Computed values

the MoS + O⁻ channel of DEA to gaseous MoOS was studied in PBE0-D3(BJ)//ωB97X-D3(BJ) (remark: not checked against measurements), where its 0 K thermochemical threshold energy equals 4.68 eV. Within CCSD(T)//ωB97X-D3(BJ), the gas-phase dissociative ionization e⁻ + InMeF2 → InF2⁺ + CH3 + 2 e⁻ (remark: not checked against measurements) is found to have a 0 K thermochemical threshold energy of 11.76 eV. Within B2GP-PLYP-D3(BJ)//ωB97X-D3(BJ), dissociative electron attachment to gas-phase VCl₃(NCO) forming NCO⁻ and VCl₃ (remark: not checked against measurements) is found to have a 0 K thermochemical threshold energy of 0.03 eV. Within B2GP-PLYP-D3(BJ)//ωB97X-D3(BJ), the gas-phase dissociative electron attachment e⁻ + HfH(NMe2)2 → Hf(NMe2)2⁻ + H (remark: not checked against measurements) is found to have a 0 K thermochemical threshold energy of 2.96 eV. Within PBE0-D3(BJ)//ωB97X-D3(BJ), the gas-phase dissociative electron attachment e⁻ + SnCl3(NHMe) → SnCl2(NHMe)⁻ + Cl (remark: not checked against measurements) is found to have a 0 K thermochemical threshold energy of 0.25 eV. the gas-phase dissociative electron attachment e⁻ + AlCl(SMe) → Al(SMe) + Cl⁻ was studied in PBE0-D3(BJ)//ωB97X-D3(BJ) (remark: not checked against measurements), where its 0 K thermochemical threshold energy equals -0.08 eV. Within r²SCAN-D4//ωB97X-D3(BJ), dissociative electron attachment to gas-phase WCl₃(OH) forming OH⁻ and WCl₃ (remark: not checked against measurements) is found to have a 0 K thermochemical threshold energy of 2.62 eV. the gas-phase ion-pair formation e⁻ + SiH3Ph → SiH3⁻ + Ph⁺ + e⁻ was studied in PBE0-D3(BJ)//ωB97X-D3(BJ) (remark: not checked against measurements), where its 0 K thermochemical threshold energy equals 10.92 eV. Within B2GP-PLYP-D3(BJ)//ωB97X-D3(BJ), the gas-phase dissociative ionization e⁻ + GeMe3(NH2) → GeMe3 + NH2⁺ + 2 e⁻ (remark: not checked against measurements) is found to have a 0 K thermochemical threshold energy of 14.86 eV. the gas-phase dissociative electron attachment e⁻ + Pt(MeCp)Me3 → PtMe3 + MeCp⁻ was studied in r²SCAN-D4//ωB97X-D3(BJ) (remark: not checked against measurements), where its 0 K thermochemical threshold energy equals 1.48 eV. Within B2GP-PLYP-D3(BJ)//ωB97X-D3(BJ), the gas-phase dissociative ionization e⁻ + Mo(C2Me2)(CO)4 → Mo(C2Me2)(CO)3 + CO⁺ + 2 e⁻ (C2Me2: 2-butyne) (remark: not checked against measurements) is found to have a 0 K thermochemical threshold energy of 15.80 eV. Within ωB97M-V//ωB97X-D3(BJ), the gas-phase dissociative ionization e⁻ + SrMe2 → SrMe⁺ + CH3 + 2 e⁻ (remark: not checked against measurements) is found to have a 0 K thermochemical threshold energy of 7.16 eV. the electron-impact fragmentation of Fe(PF₃)₂ gas into the positive ion Fe(PF₃)⁺ and the negative ion PF₃⁻ was studied in ωB97M-V//ωB97X-D3(BJ) (remark: not checked against measurements), where its 0 K thermochemical threshold energy equals 7.71 eV. Within PBE0-D3(BJ)//ωB97X-D3(BJ), the gas-phase ion-pair formation e⁻ + AsO(OH)2 → AsO(OH)⁺ + OH⁻ + e⁻ (remark: not checked against measurements) is found to have a 0 K thermochemical threshold energy of 10.46 eV. the gas-phase dissociative ionization e⁻ + As(OEt)2 → As(OEt) + OEt⁺ (rearranged) + 2 e⁻ was studied in PBE0-D3(BJ)//ωB97X-D3(BJ) (remark: not checked against measurements), where its 0 K thermochemical threshold energy equals 9.26 eV. the gas-phase dissociative electron attachment e⁻ + TiCl(NH2)3 → TiCl(NH2)2 + NH2⁻ was studied in CCSD(T)//ωB97X-D3(BJ) (remark: not checked against measurements; some of this molecule's thresholds have a large triples correction), where its 0 K thermochemical threshold energy equals 3.01 eV. the gas-phase ion-pair formation e⁻ + MoO2(OH) → MoO2⁺ + OH⁻ + e⁻ was studied in PBE0-D3(BJ)//ωB97X-D3(BJ) (remark: not checked against measurements), where its 0 K thermochemical threshold energy equals 11.87 eV. the appearance of H⁺ from gaseous BH(PH₃) under electron impact (co-products: B(PH₃) + 2 e⁻) was studied in CCSD(T)//ωB97X-D3(BJ) (remark: not checked against measurements; a ground state's spin is unsure), where its 0 K thermochemical threshold energy equals 17.39 eV. the Ta(OH) + F⁻ channel of DEA to gaseous TaF(OH) was studied in ωB97M-V//ωB97X-D3(BJ) (remark: not checked against measurements; a ground state's spin is unsure), where its 0 K thermochemical threshold energy equals 3.20 eV. Within B2GP-PLYP-D3(BJ)//ωB97X-D3(BJ), the gas-phase dissociative ionization e⁻ + SiMe3Br → SiMe3⁺ + Br + 2 e⁻ (remark: not checked against measurements) is found to have a 0 K thermochemical threshold energy of 10.45 eV. Within PBE0-D3(BJ)//ωB97X-D3(BJ), the gas-phase dissociative ionization e⁻ + Hdmamp → dmamp⁺ (rearranged) + H + 2 e⁻ (parent molecule: 1-dimethylamino-2-methyl-2-propanol, dmamp: 1-dimethylamino-2-methyl-2-propoxyl radical) is found to have a 0 K thermochemical threshold energy of 9.06 eV. Within ωB97M-V//ωB97X-D3(BJ), the gas-phase ion-pair formation e⁻ + GeFCl2 → GeCl2⁺ + F⁻ + e⁻ (remark: not checked against measurements) is found to have a 0 K thermochemical threshold energy of 9.90 eV. Within B2GP-PLYP-D3(BJ)//ωB97X-D3(BJ), the gas-phase dissociative ionization e⁻ + GaClBr → GaCl + Br⁺ + 2 e⁻ (remark: not checked against measurements) is found to have a 0 K thermochemical threshold energy of 13.18 eV. the gas-phase dissociative electron attachment e⁻ + dmap → (CH3)2NCH2CHO + CH3⁻ (parent molecule: 1-dimethylamino-2-propoxyl radical) was studied in PBE0-D3(BJ)//ωB97X-D3(BJ) (remark: not checked against measurements), where its 0 K thermochemical threshold energy equals 0.71 eV.